formula & symmetry & method & cell volume per atom [A^3/atom] \\
\hline
Li5MgSnBi & Pmm2 & hybrid DFT (HSE06) & 19.1 \\